First-principles data

PBEsol run on tetragonal MgIrCu2 (P4/mmm, tetragonal) (remark: without LO-TO splitting) finished: highest zone-center phonon frequency = 330 cm⁻¹
LDA run on fluorite-type BaF2, initial space group C2/m finished: calculated smallest direct gap = 6.554 eV [lab value: smallest direct gap 11.0 eV (fluorite, single crystal, Γ15-Γ1 interband transition, above exciton peak, reflection spectra)]
PBEsol run on tetragonal Al2GeS (I-42d, tetragonal), -1% biaxial strain parallel to (110) finished: volume = 21.5 Å³ per atom
PBEsol run on cubic VSi (P213, cubic) finished: density of states within about 0.2 eV of the Fermi level = 0.497 states/eV per atom